We ran HSE06 on r2SCAN geometries on an O atom (bonded to 3 In and 1 Zn; 3.89 Å from the defect) at an O vacancy holding one H (charge -1; as H on metal; the missing O was bonded to 3 In and 1 Zn; nearest metals In at 2.1 Å, In at 2.1 Å, Zn at 2.2 Å, In at 2.6 Å and Zn at 3.7 Å) in amorphous In-Ga-Zn oxide (In:Ga:Zn = 10:1:1) (remark: such values missed their lab check; a learned potential made the glass; it may ionize in a larger cell; metals trap two of the electrons, and in HSE06 such forms are almost never as stable as charge +1) and found that its quadrupole coupling C_Q of ¹⁷O is 3.39 MHz.
We ran r2SCAN with semicore states on an O atom (bonded to 3 In and 1 Zn at 2.11 to 2.19 Å) in amorphous In-Zn oxide (In:Zn = 5:1) (defect-free, quenched sample 6) (remark: such values missed their lab check; a learned potential made the glass) and found that its quadrupole coupling C_Q of ¹⁷O is 1.40 MHz.
We ran LAK on r2SCAN geometries on an O atom (bonded to 3 Ga; 3.61 Å from the defect) at an O vacancy (charge 0; the missing O was bonded to 3 Ga; nearest metals Ga at 1.4 Å, Ga at 1.6 Å, Ga at 2.0 Å, Ga at 2.8 Å and Zn at 3.1 Å) in amorphous Ga-Zn oxide (Ga:Zn = 5:1) (remark: such values missed their lab check; a learned potential made the glass) and found that its quadrupole coupling C_Q of ¹⁷O is 4.04 MHz.
When an O atom (bonded to 4 In; 3.21 Å from the defect) at an O vacancy (charge 0; the missing O was bonded to 4 In; nearest metals In at 1.7 Å, In at 2.2 Å, In at 2.4 Å, In at 2.8 Å and In at 3.3 Å) in amorphous In-Ga mixed oxide with a molar In-to-Ga ratio of 3:1 is calculated with LAK on r2SCAN geometries (remark: such values missed their lab check; a learned potential made the glass; it may ionize in a larger cell), the quadrupole coupling C_Q of ¹⁷O is 2.45 MHz.